Calculated properties

Compound & Case & Theory & Remark & Result \\
\hline
*HCOO → *CO₂ + *H over Rh(100) & - & r2SCAN+rVV10//rev-vdW-DF2 & not checked against measurements & energy change of the surface reaction, each species adsorbed on its own -0.16 eV \\
dissociation of adsorbed SiH₂I₂ into adsorbed SiHI₂ and H on the I-covered, Si-terminated NbSi₂(10-12) surface (5.2 I nm⁻²) & 1.53 nm² of surface per periodic cell & RPBE//rev-vdW-DF2 & not checked against measurements; the surface itself rearranges & energy change of the surface reaction, each species adsorbed on its own 0.08 eV \\
the reaction Al(CH3CH(CH2)CH3)F* → AlF* + CH3CH(CH2)CH3* on Al-terminated Ni2Al3(10-11) & - & rev-vdW-DF2 & this method puts whole depositions too far uphill & energy change of the surface reaction, each species adsorbed on its own -0.32 eV \\
fluorinated monoclinic HfO₂(-111) surface at a F coverage of 18.3 nm⁻² & ligand transfer F* + Al(CH3)3 → CH3* + AlF(CH3)2, which hands CH3 to a top Hf atom (originally bonded to 5 F and 3 O; already with 2 CH3 in place of as many F), simulation cell with a 1.31 nm² cross-section parallel to the surface & r2SCAN+rVV10 & not checked against measurements; a surface atom is also pulled from its site; the starting surface has a lower form; the surface is metastable, as it has a lower form & reaction energy from the separated reactants to the separated products 1.04 eV; energy of the adsorbed product state with respect to the separated reactants -1.24 eV; desorption energy of the product molecule 2.28 eV \\
the reaction CHCCCH* → CHCCC* + H* on Al/Ru-terminated RuAl(110) & - & r2SCAN+rVV10//rev-vdW-DF2 & not checked against measurements; the slab's lower magnetic state isn't used & energy change of the surface reaction, each species adsorbed on its own -0.03 eV \\
the reaction Ir(CH2CHCH2)2* + O* → Ir(CH2CHCH2)(CH2CHCH)* + OH* on Ir(100) & - & r2SCAN+rVV10//rev-vdW-DF2 & this method puts whole depositions too far uphill & energy change of the surface reaction, each species adsorbed on its own -0.52 eV \\
chlorinated α-Al2O3(0001), with 5.1 terminal Cl and 5.1 bridging OH per nm² & reaction O-H* + ZrCp(NMe2)3 → O-Zr(C5H5)(NMe2)2* + HNMe2 (first ligand exchange), 1.37 nm² cell & RPBE//r2SCAN+rVV10 & not checked against measurements & pre-desorption reaction energy, from separated reactants to adsorbed products 4.20 eV \\
fluorinated silica glass (SiOF) at 7 at.% F (simulated as Si₃₆F₈O₆₈) & reaction Si-O + H2S → Si-SH + H-O of one molecule with one Si-O bond, for one 1.63 Å Si–O bond chosen for its low-energy transition state, attacked Si coordinated by 4 O, leaving O by 2 Si, Si–O–Si angle 132° & r2SCAN+rVV10 & this method missed its lab check on reaction energies; the glass is a bond-switching model & ΔE_rxn (vs. free molecule + empty glass, negative = favourable) 1.08 eV \\
surface reaction CH₃OH_ads → CH₂OH_ads + H_ads on Mo(321) with 3.0 × 10¹⁴ cm⁻² of preadsorbed (CH₃)₃CN & 1.67 nm² of surface per periodic cell & r2SCAN+rVV10//rev-vdW-DF2 & not checked against measurements; the layer has a lower arrangement that the search missed; the search may have missed a lower arrangement of the layer & energy change of the surface reaction, each species adsorbed on its own -0.91 eV \\
surface reaction of adsorbed NH₃ with adsorbed I, giving adsorbed NH₂ and HI, on the mixed Ni/Si-terminated (010) face of NiSi with axes ordered b < a < c & - & optB88-vdW//rev-vdW-DF2 & not checked against measurements & energy change of the surface reaction, each species adsorbed on its own 1.23 eV \\
NH₂/NH-terminated β-Si₃N₄(0001) (6.0 NH₂/nm², 6.0 NH/nm²) & etch step (*N)SiF3 + HCl(g) + NH3(g) → *NH + NH3(g) + SiClF3(g) (HCl breaking the last Si-N back bond, with NH3 as the proton's relay; once the site has reacted with 2 HF), computational cell spanning 1.50 nm² in the surface plane & RPBE//r2SCAN+rVV10 & not checked against measurements & reaction energy from separated reactants to separated products -0.73 eV; energy change on forming the adsorbed products from the separated reactants -0.63 eV; energy required to desorb both gaseous products -0.10 eV \\
Ru(PF₃)₅* dissociation into Ru(PF₃)₄* and PF₃* on I-precovered Ru(0001) (2.5 I/nm²) & 1.59 nm² of surface per periodic cell & r2SCAN+rVV10//rev-vdW-DF2 & this method puts whole depositions too far uphill; an adsorbed state may be short-lived; the layer rearranges into a lower form than its reference; the layer has a lower arrangement that the search missed; the search may have missed a lower arrangement of the layer & energy change of the surface reaction, each species adsorbed on its own -3.50 eV \\
*MoO₂Cl₂ + *SiI₃ → *MoO₂Cl + *SiClI₃ on Si-terminated Mo₅Si₃(110) & - & r2SCAN+rVV10//rev-vdW-DF2 & this method puts whole depositions too far uphill & energy change of the surface reaction, each species adsorbed on its own -0.54 eV \\
the reaction CuCl* → Cu* + Cl* on Al-terminated θ-CuAl2(001) precovered with 19.2 H per nm² & 1.46 nm² cell & optB88-vdW//rev-vdW-DF2 & this method puts whole depositions too far uphill; the surface itself rearranges & energy change of the surface reaction, each species adsorbed on its own 0.02 eV \\
conversion of cyclo[CH₂CH₂CH₂CH₂CH₂CH₂]* to cyclo[CH₂CH₂CH₂CH₂CH₂CH]* plus H* on the (021)-oriented, Si-terminated C49-TiSi₂ slab (axes a < c < b) & - & rev-vdW-DF2 & not checked against measurements & energy change of the surface reaction, each species adsorbed on its own -0.44 eV \\
CoCl₂(10-14) surface & ligand transfer Cl* + Al(CH3)3 → CH3* + AlCl(CH3)2, which hands CH3 to a top Co atom (originally bonded to 5 Cl), simulation cell with a 1.49 nm² cross-section parallel to the surface & RPBE//r2SCAN+rVV10 & not checked against measurements; its electronic state is in doubt & energy of the adsorbed product state with respect to the separated reactants 0.09 eV; desorption energy of the product molecule 0.38 eV \\
reaction SiH2I2* → SiHI2* + H* on Si-terminated MnP-type RhSi(011) (axes b < a < c) precovered with 4.4 CH2CHCH2 per nm² & 1.58 nm² of surface per periodic cell & r2SCAN+rVV10//rev-vdW-DF2 & not checked against measurements; the layer rearranges into a higher form than its reference, and a lower one may exist & energy change of the surface reaction, each species adsorbed on its own -0.92 eV \\
surface reaction Al(CH₃)₃* → Al(CH₃)₂* + CH₃* on η2 CuAl(001) (Al/Cu termination, b < c < a setting) & - & RPBE//rev-vdW-DF2 & this method puts whole depositions too far uphill & energy change of the surface reaction, each species adsorbed on its own -0.28 eV \\
otherwise H-passivated Si(110) surface & reaction SnCl3* + H* → SnCl2* + HCl(g) (elimination from an adsorbed fragment; the group's Cl leaves with the other site's H, and its Sn atom bonds to that site) at two bonded surface atoms (Ge-SnCl3 and Ge-H), calculated in a cell of 1.25 square nanometers & HSE06-D3(BJ)//r2SCAN+rVV10 & not checked against measurements & E(separated products) − E(initial state) 2.12 eV; reaction energy with the products still adsorbed 1.95 eV; desorption energy of the gaseous byproduct 0.17 eV \\
RhCl(CO)* → RhCl* + CO* on Cl-precovered (4.0 nm⁻²) Al/Rh-terminated RhAl(110) & 1.01 nm² of surface per periodic cell & r2SCAN+rVV10//rev-vdW-DF2 & this method puts whole depositions too far uphill; the layer rearranges into a higher form than its reference, and a lower one may exist & energy change of the surface reaction, each species adsorbed on its own 0.61 eV \\
reaction Zr(MeCp)2* → Zr(cyclo[C(CH2)CHCHCHCH])(MeCp)* + H* on Al-terminated D023-ZrAl3(110) & - & rev-vdW-DF2 & this method puts whole depositions too far uphill & energy change of the surface reaction, each species adsorbed on its own 0.45 eV \\
H loss from cyclo[C(CH₃)N(CH₃)SiHN(CH₃)]* to the surface, giving cyclo[C(CH₃)N(CH₃)SiN(CH₃)]* + H*, on Ni(111) & - & rev-vdW-DF2 & not checked against measurements & energy change of the surface reaction, each species adsorbed on its own -0.50 eV \\
the reaction CH2OH* → CHOH* + H* on Hf/N-terminated HfN(100) & - & RPBE//rev-vdW-DF2 & not checked against measurements & energy change of the surface reaction, each species adsorbed on its own 1.05 eV \\
amorphous SiBCN network in which 8% of the atoms are hydrogen (simulation cell Si₂₈B₂₄N₅₄C₈H₁₀) & reaction Si-N + HBr → Si-Br + H-N of one molecule with one Si-N bond, one 1.78 Å bond picked for low TS energy and forming Si–N–Si angles of 107° and 119°, with 3 N and 1 C on the attacked Si and 3 Si on the leaving N & r2SCAN on r2SCAN+rVV10 geometries & the same calculation in r2SCAN+rVV10 missed its lab check on reaction energies; the glass is a bond-switching model; other bonds change too; this glass's gap and easiest reactions may be those of defects; the molecule splits at another bond first; the attacked bond doesn't fully break & ΔE_rxn (vs. free molecule + empty glass, negative = favourable) -0.24 eV \\
otherwise clean AlN(10-10) & reaction H2O(g) + C2H5* → OH* + C2H6(g) (exchange with a surface group; the molecule's H atom bonds to the surface group's C atom, and the rest of the molecule stays on the surface) at a surface Al atom, a neighbouring N bears H, 1.23 nm² cell & RPBE//r2SCAN+rVV10 & not checked against measurements & reaction energy from separated reactants to separated products -1.51 eV \\
the reaction HCN* → CN* + H* on Al/Ir-terminated IrAl(110) precovered with 15.6 Al per nm² & 1.02 nm² cell & optB88-vdW//rev-vdW-DF2 & not checked against measurements; the surface itself rearranges & energy change of the surface reaction, each species adsorbed on its own 0.86 eV \\
HCHO* → HCO* + H* on the Al-terminated NiAl(100) surface & - & rev-vdW-DF2 & not checked against measurements & energy change of the surface reaction, each species adsorbed on its own -0.29 eV \\
the reaction Si2Cl6* → 2 SiCl3* on Ni-terminated δ-Ni2Si(100) (axes b < a < c) precovered with 13.4 Si per nm² & 1.05 nm² cell & RPBE//rev-vdW-DF2 & not checked against measurements; the surface itself rearranges & energy change of the surface reaction, each species adsorbed on its own -1.42 eV \\
reaction Ti(N(CH3)2)3(NH3)(Cp)* → Ti(N(CH3)2)3(Cp)* + NH3* on N/Ti-terminated TiN(100) & - & rev-vdW-DF2 & this method puts whole depositions too far uphill & energy change of the surface reaction, each species adsorbed on its own -0.16 eV \\
InGaZnO₄ (amorphous) & reaction In-O + NH3 → In-NH2 + H-O of one molecule with one In-O bond, lowest-lying among such bonds considered & PBE0-D3(BJ) on r2SCAN+rVV10 geometries & the same calculation in r2SCAN+rVV10 missed its lab check on reaction energies; a learned potential made the glass; the search is unsure in glasses with a metal; the attacked bond doesn't fully break; includes a lasting rearrangement of the glass & ΔE_rxn (vs. free molecule + empty glass, negative = favourable) -0.15 eV \\
the reaction CoCl2* → CoCl* + Cl* on Si-terminated CoSi2(111) precovered with 6.3 I per nm² & 1.12 nm² cell & rev-vdW-DF2 & this method puts whole depositions too far uphill; the layer rearranges into a lower form than its reference; the layer has a lower arrangement that the search missed & energy change of the surface reaction, each species adsorbed on its own -0.49 eV \\
CaMgSi₂O₆ (amorphous) & reaction Si-O + HF → Si-F + H-O of one molecule with one Si-O bond, at one 1.6 Å bond picked as typical, with the attacked Si bonded to 4 O, and the leaving O to 1 Si, 1 Mg and 1 Ca at angles of 118° and 144° to the bond & r2SCAN+rVV10 & this method missed its lab check on reaction energies; a learned potential made the glass; other bonds change too; the search is unsure in glasses with a metal; the molecule splits at another bond first & ΔE_rxn (vs. free molecule + empty glass, negative = favourable) -0.31 eV \\